With r2SCAN meta-GGA, we obtain for Mg3Mn2N4 in C2/c a mass density of 4.16 g cm⁻³, a decomposition energy (negative if stable) of 159 meV per atom and an atomization energy per atom of 4.09 eV/atom.
Calculations on Bi in R-3c with DFT (PBEsol) yield a mass density of 11.12 g cm⁻³, a decomposition energy (negative if stable) of 42 meV per atom and a DOS at the Fermi level of 0.54 per eV per atom. In experiments on Bi (native bismuth, R-3m), the density is 9.8 g/cm³.
With r2SCAN meta-GGA, we obtain for Au4Si in I-42m (no spin) a mass density of 15.03 g cm⁻³, an atomization energy per atom of 3.69 eV/atom and a DOS at the Fermi level of 0.098 per eV per atom.
Calculations on SrC2 in C2/m with r2SCAN+rVV10 yield a mass density of 3.28 g cm⁻³ and an atomization energy per atom of 5.93 eV/atom. When SrC2 (tetragonal, I4/mmm) is measured, the density is 3.2 g/cm³.
With r2SCAN meta-GGA, we obtain for Y2Cu5Bi in Pmm2 a mass density of 8.02 g cm⁻³, a decomposition energy (negative if stable) of 156 meV per atom, an atomization energy per atom of 4.02 eV/atom and a DOS at the Fermi level of 0.41 per eV per atom.
Calculations on NiSc2SbO6 in P1 with r2SCAN+U+rVV10 yield a mass density of 4.94 g cm⁻³ and a decomposition energy (negative if stable) of 50 meV per atom.
Calculations on AlZr2Se6 in P2_1/m with r2SCAN+rVV10 yield a mass density of 4.70 g cm⁻³, a decomposition energy (negative if stable) of 33 meV per atom and an atomization energy per atom of 4.85 eV/atom.
Calculations on Cu2CSe3 in P1 with r2SCAN+rVV10 yield a mass density of 5.47 g cm⁻³, a decomposition energy (negative if stable) of 59 meV per atom, an atomization energy per atom of 4.09 eV/atom and a DOS at the Fermi level of 0.27 per eV per atom.